Crystal	System	Method	Remark	net IAO charge on the outer-sphere waters [e]
[Cr(C2O4)2(H2O)2]⁻(aq)	octahedral, quartet, ligand bound by 4 carboxyl O; ligand, in any protonation state: oxalate	ωB97M-V/SMD//B3LYP-D4 with 12 explicit outer waters	-	0.13
[Ce(CH4N2O)(H2O)7]³⁺(aq)	dodecahedral, doublet, ligand bound by 1 carbonyl O; ligand, in any protonation state: urea	ωB97M-V/SMD//B3LYP-D4 with 12 explicit outer waters	-	0.64
[WO3Cl2]3- (solvent: water)	trigonal bipyramidal, doublet	ωB97M-V/SMD//B3LYP-D4 with 12 explicit outer waters	a species may have a lower form	-0.84
[Hg(C5H7O2)(OH)(H2O)] species in an aqueous medium	T-shaped, singlet, ligand bound by 1 C; ligand, in any protonation state: acetylacetonate	ωB97M-V/SMD//B3LYP-D4 with 12 explicit outer waters	-	-0.14
[Rh(C3H4N2)(H2O)5]³⁺(aq)	octahedral, singlet, ligand bound by 1 ring N, protonated at ring N; ligand, in any protonation state: pyrazole	ωB97M-V/SMD//B3LYP-D4 with 12 explicit outer waters	-	0.91
[Zr(C2H4NO2)2(OH)3]⁻(aq)	pentagonal bipyramidal, singlet, ligand bound by 2 amine N and 2 carboxyl O; ligand, in any protonation state: glycinate	ωB97M-V/SMD//B3LYP-D4 with 12 explicit outer waters	-	-0.43
[V(C6H5O7)(H2O)3] species in an aqueous medium	octahedral, triplet, ligand bound by 1 alcohol O and 2 carboxyl O, protonated at carboxyl O; ligand, in any protonation state: citrate	ωB97M-V/SMD//B3LYP-D4 with 12 explicit outer waters	-	0.12
[Hg(C3H2O4)(OH)(H2O)2]⁻(aq)	seesaw, singlet, ligand bound by 1 carboxyl O; ligand, in any protonation state: malonate	ωB97M-V/SMD//B3LYP-D4 with 12 explicit outer waters	a structure keeps a stray imaginary mode	-0.31